1. Rh(C2H4)⁺ + CO dissociation channel of isolated Rh(C2H4)(CO)⁺: ωB97M-V//ωB97X-D3(BJ) (remark: not checked against measurements; a ground state's spin is unsure) D(0 K) 1.31 eV
2. formation of CClBr2⁺ by gas-phase elimination of atomic H from the rearranged molecular ion CHClBr2⁺: ωB97M-V//ωB97X-D3(BJ) (remark: not checked against measurements) D(0 K) 1.66 eV
3. the gas-phase dissociation Ni(CO)2(thf)⁺ → Ni(CO)(thf) + CO⁺, thf: tetrahydrofuran: ωB97M-V//ωB97X-D3(BJ) (remark: not checked against measurements; the double hybrid and the other functionals disagree) D(0 K) 9.22 eV
4. the gas-phase dissociation ZrCpF3⁻ → ZrF3 + Cp⁻: ωB97M-V//ωB97X-D3(BJ) (remark: not checked against measurements) D(0 K) 2.60 eV
5. the gas-phase dissociation GaCl2(Me-amd)⁺ → GaCl(Me-amd) + Cl⁺, Me-amd: N,N'-dimethylacetamidinato: ωB97M-V//ωB97X-D3(BJ) (remark: not checked against measurements) D(0 K) 9.28 eV
6. the gas-phase dissociation SnMeF⁺ → SnMe⁺ + F: ωB97M-V//ωB97X-D3(BJ) (remark: not checked against measurements) D(0 K) 3.13 eV
7. gas-phase dissociation MoCpH(CO)3⁻ (rearranged) → MoCp(CO)3⁻ + H: ωB97M-V//ωB97X-D3(BJ) (remark: not checked against measurements; far from the other functionals) D(0 K) 0.66 eV
8. reaction C2H3F⁺(g) → CHF(g) + CH2⁺(g), parent molecule: fluoroethylene: ωB97M-V//ωB97X-D3(BJ) (remark: not checked against measurements) D(0 K) 7.12 eV
9. the gas-phase dissociation InCl2(NEtMe)⁻ → InCl2 + NEtMe⁻: ωB97M-V//ωB97X-D3(BJ) (remark: not checked against measurements) D(0 K) 3.59 eV
10. gas-phase dissociation Se(OH)(OEt)⁺ → Se(OH)⁺ + OEt: ωB97M-V//ωB97X-D3(BJ) (remark: not checked against measurements; a structure keeps a stray imaginary mode) D(0 K) 3.16 eV
11. the gas-phase dissociation SiMe3Et⁺ → SiMe2Et⁺ + CH3: ωB97M-V//ωB97X-D3(BJ) (remark: not checked against measurements) D(0 K) 1.20 eV
12. gas-phase dissociation SnMe3(CF3)⁻ → SnMe3⁻ + CF3: ωB97M-V//ωB97X-D3(BJ) (remark: not checked against measurements; the ion is at best metastable; a dipole-bound anion wouldn't show in this basis) D(0 K) 1.47 eV
13. the gas-phase dissociation RuClBr⁻ → RuBr + Cl⁻: ωB97M-V//ωB97X-D3(BJ) (remark: not checked against measurements) D(0 K) 2.96 eV
14. fragmentation pathway [PbBr2]⁺ → PbBr + [Br]⁺ (gas phase): ωB97M-V//ωB97X-D3(BJ) (remark: not checked against measurements) D(0 K) 5.15 eV
15. gas-phase dissociation Ir(Me-amd)(cod)⁻ → Ir(Me-amd)⁻ (rearranged) + cod, Me-amd: N,N'-dimethylacetamidinato, cod: 1,5-cyclooctadiene: ωB97M-V//ωB97X-D3(BJ) (remark: not checked against measurements; includes a large, rough spin-orbit shift; more diffuse functions might bind the anion more; the ion is at best metastable; a dipole-bound anion wouldn't show in this basis) D(0 K) 3.64 eV
16. gas-phase dissociation GaCl(OEt)⁻ → GaCl + OEt⁻: ωB97M-V//ωB97X-D3(BJ) (remark: not checked against measurements) D(0 K) 2.55 eV
17. bond cleavage in gaseous Nb(O)H⁻ yielding NbO⁻ and a neutral H atom: ωB97M-V//ωB97X-D3(BJ) (remark: not checked against measurements; a ground state's spin is unsure) D(0 K) 2.70 eV
18. gas-phase dissociation Te(SiMe3)Cl⁺ → TeCl + SiMe3⁺: ωB97M-V//ωB97X-D3(BJ) (remark: not checked against measurements) D(0 K) 1.06 eV
19. the gas-phase dissociation RuCpEt(CO)2⁺ → RuCp(CO)2⁺ + C2H5: ωB97M-V//ωB97X-D3(BJ) (remark: not checked against measurements) D(0 K) 1.38 eV
20. gas-phase reaction SiCl2(NH2)⁻ → SiCl(NH2) + Cl⁻: ωB97M-V//ωB97X-D3(BJ) (remark: not checked against measurements) D(0 K) 1.34 eV
21. bond cleavage in gaseous CFCl2Br⁻ yielding CCl2Br⁻ and a neutral F atom: ωB97M-V//ωB97X-D3(BJ) (remark: not checked against measurements) D(0 K) 3.63 eV
22. gas-phase dissociation B(OEt)3⁺ → B(OEt)2 + OEt⁺ (rearranged): ωB97M-V//ωB97X-D3(BJ) (remark: not checked against measurements) D(0 K) 2.44 eV
23. the gas-phase dissociation PtI3⁺ (rearranged) → PtI2⁺ + I: ωB97M-V//ωB97X-D3(BJ) (remark: not checked against measurements; includes a large, rough spin-orbit shift; a ground state's spin is unsure) D(0 K) 1.77 eV
24. the gas-phase dissociation YHCl2⁺ → YCl2 + H⁺: ωB97M-V//ωB97X-D3(BJ) (remark: not checked against measurements) D(0 K) 7.01 eV